Calculated properties

ZnCd5S6 (R3), I-on-S substitution (I_S) (site 4 of 4), 1 in 12; MS0; calculated largest spacing between adjacent energy levels near the Fermi level 1.589 eV; calculated highest occupied to lowest unoccupied eigenvalue gap 0.000 eV
PtCo4Ir3 (110) (P4mm), 7.5 Å film; r2SCAN; mean nearest-neighbour distance 2.491 Å; z_max − z_min of the slab's atomic positions 5.969 Å; minimum atomic pair distance r_min 2.353 Å
Fe3CoPt4Ni6 (Pm); EAM (force field); energy of mixing ΔE_mix (reference states: Co2Pt2Ni3 and Fe2Pt2Ni3, both in space group R-3m) -1.590 meV per atom
GaAgSc (P-6m2); r2SCAN+SOC; D(E) averaged from about 0.4 eV below to about 0.4 eV above EF 0.563 states/eV per atom
IrRb2O2F4 (110) (C2/m), 10.3 Å film; HSE06; CBM depth below vacuum 3.56 eV
ScInGaN3 (Cc); HSE06; calculated largest spacing between adjacent energy levels near the Fermi level 3.330 eV; calculated highest occupied to lowest unoccupied eigenvalue gap 3.330 eV
SnPb4S5 (11-20) (R-3m), 8.3 Å film; r2SCAN; ionisation energy 4.48 eV
Nb12TaSb3 (Pmmm); N12 (remark: doubtful: the average over energy may be far from the value at the Fermi level itself, and can even change the other way); D(E) averaged from about 0.4 eV below to about 0.4 eV above EF 0.792 states/eV per atom
orthorhombic lanthanum orthotantalate, Bi-on-Ta substitution (Bi_Ta), 1 in 4; PBEsol; calculated largest spacing between adjacent energy levels near the Fermi level 2.268 eV; calculated highest occupied to lowest unoccupied eigenvalue gap 2.268 eV
SnGa3Pd (010) (P2_1/m), 5.8 Å film; LDA (remark: doubtful); D(E) averaged from about 0.2 eV below to about 0.2 eV above EF 0.412 states/eV per atom
AgAlO2 (silver aluminium oxide) (P6_3/mmc), In-on-Ag substitution (In_Ag), 25% In; HSE12s; calculated highest occupied to lowest unoccupied eigenvalue gap 0.077 eV
Zr2NbCN2 (I4/mmm), neutral Nb vacancy, 30-atom cell; r2SCAN-L; D(E) averaged from about 0.4 eV below to about 0.4 eV above EF 0.227 states/eV per atom
CoNiSi2 (Pmc21), (010) surface, 5.8 Å film; r2SCAN+rVV10 (remark: doubtful: it includes the strain energy of another functional's geometry); surface energy γ 3.52 J/m²
Ag7MgAu4Pt4 (R3m); r2SCAN; formation enthalpy -0.13 eV/atom
In2Ir2Sr (I4/mmm); r2SCAN+SOC; calculated band gap 0.00 eV
ZnHgS2, (110) surface slab, about 8 Å thick (on the ordered crystal's own axes), with Te for the outermost S; HSE06; calculated band gap 2.35 eV